Computed values

[RPBE//r2SCAN+rVV10] silanol-terminated SiO2(101) in the α-cristobalite structure, αOH = 4.9 OH/nm² (single silanols only), reaction O-Co(iPr-amd)* + NH3 → O-Co(NH2)* + HiPr-amd (co-reactant's ligand exchange; following O-H* + Co(iPr-amd)2 → O-Co(iPr-amd)* + HiPr-amd; the grafted Co is bonded to one O and one OH of the surface; iPr-amd = N,N'-diisopropylacetamidinato), surface supercell of 1.63 nm² (remark: r2SCAN+rVV10 missed its lab check on barriers; a barrierless path may exist; the reference surface isn't in its lowest form; the reference surface relaxed to a lower form): activation energy from the adsorbed state = 0.65 eV, transition state energy with respect to the isolated reactants = 0.13 eV, energy barrier of the reverse surface reaction, from adsorbed products = 0.18 eV, maximum uphill energy along the full pathway through desorption, from any state to any later one = 0.65 eV